Computed values

When CaSnAs2 (space group I-42d) is calculated with HSE, the ΔH_f is -0.6 eV atom⁻¹.
We ran HSE on Sc2TiN3 (space group I4/mmm) and found that its ΔH_f is -2.0 eV atom⁻¹.
When Al2Ga3BP6 (space group Pmm2) is calculated with r²SCAN+D4 (remark: doubtful: it includes the strain energy of another functional's geometry), the ΔH_f is -0.5 eV atom⁻¹.
When InB3P2As2 (space group P3m1) is calculated with r²SCAN, the ΔH_f is -0.1 eV atom⁻¹.
We ran HSE on SnTe3 (space group P4/mmm) and found that its ΔH_f is 0.0 eV atom⁻¹.
We ran SCAN on rhombohedral BaBiO3 (space group R-3) (remark: doubtful: it includes the strain energy of another functional's geometry) and found that its ΔH_f is -2.0 eV atom⁻¹.
When Li2Pb2S3 (space group C2/m) is calculated with GGA-PBEsol, the ΔH_f is -0.9 eV atom⁻¹.
When C3BrN (space group P21/m) is calculated with r²SCAN+rVV10+SOC, the ΔH_f is 0.7 eV atom⁻¹.
We ran MACE-MPA-0 (machine-learned potential) on Hf4CO3 (space group P4/mmm) and found that its ΔH_f is -2.1 eV atom⁻¹.
When SrAl2 (space group I41/amd) is calculated with GGA-PBEsol, the ΔH_f is -0.2 eV atom⁻¹.
We ran r²SCAN+D3(BJ) on Mg2Ga2S5 (space group P-3m1) and found that its ΔH_f is -1.3 eV atom⁻¹.
When Ba2Au3Ga (space group Pmm2) is calculated with GGA-PBEsol, the ΔH_f is -0.7 eV atom⁻¹.
When K2MgGeTe4 (space group I-42m) is calculated with SCAN (remark: doubtful: it includes the strain energy of another functional's geometry), the ΔH_f is -0.8 eV atom⁻¹.
We ran PET-MAD-S 1.6 (machine-learned potential) on RaCu2Cl6 (space group Immm) and found that its ΔH_f is -1.4 eV atom⁻¹.
When Sc2InN (space group P63/mmc) is calculated with HSE (remark: doubtful: it includes the strain energy of another functional's geometry), the ΔH_f is -1.3 eV atom⁻¹.
We ran RPA@r²SCAN on ZnGa2SiAsP3 (space group Cm) and found that its ΔH_f is -0.4 eV atom⁻¹.
When AgAu (space group P4/nmm) is calculated with GGA-PBEsol, the ΔH_f is 0.0 eV atom⁻¹. In experiments on Ag0.5Au0.5 (alloy, Fm-3m), the formation enthalpy is -0.95 kcal/mol, or -0.0412 eV/atom (solid solution).
When IrPtNiSi3 (space group R3m) is calculated with optB88-vdW (remark: doubtful: it includes the strain energy of another functional's geometry), the ΔH_f is -0.3 eV atom⁻¹.
When WNbS2Se2 (space group P-6m2) is calculated with HSE06+D3(BJ), the ΔH_f is -0.9 eV atom⁻¹.
When VPdAl2 (space group P4/mmm) is calculated with PET-MAD-S 1.6 (machine-learned potential), the ΔH_f is -0.5 eV atom⁻¹.
When Al6NP5 (space group Pmm2) is calculated with r²SCAN, the ΔH_f is -0.8 eV atom⁻¹.
When Li2MgSnSe2Te2 (space group C2) is calculated with r²SCAN+rVV10, the ΔH_f is -0.9 eV atom⁻¹.
We ran optB88-vdW on Mn2RhB2 (space group Cmmm) (remark: doubtful: it includes the strain energy of another functional's geometry) and found that its ΔH_f is -0.3 eV atom⁻¹.
We ran rVV10 on Sn4TiS4Se6 (space group P3m1) and found that its ΔH_f is -0.5 eV atom⁻¹.
We ran r²SCAN on B2Al2N3As (space group Pmm2) and found that its ΔH_f is -0.6 eV atom⁻¹.
When AgZn2AlSO3 (space group Cm) is calculated with r²SCAN, the ΔH_f is -1.6 eV atom⁻¹.
When Rb2Sb2STe3 (space group P1) is calculated with GGA-PBEsol, the ΔH_f is -0.5 eV atom⁻¹.
When Ge3Ga3Sb3SeS2 (space group P31m) is calculated with vdW-DF3-opt2, the ΔH_f is -0.2 eV atom⁻¹.
When Ga3AlN2As2 (space group R3m) is calculated with r²SCAN, the ΔH_f is -0.3 eV atom⁻¹.
We ran SOGGA on Sc3TiAu4 (space group P4/mmm) (remark: doubtful: it includes the strain energy of another functional's geometry) and found that its ΔH_f is -0.7 eV atom⁻¹.
We ran PET-MAD-S 1.6 (machine-learned potential) on HfTi2In (space group Pmmm) and found that its ΔH_f is -0.1 eV atom⁻¹.
We ran r²SCAN+SOC on WRu3 (space group Pm-3m) and found that its ΔH_f is 0.0 eV atom⁻¹.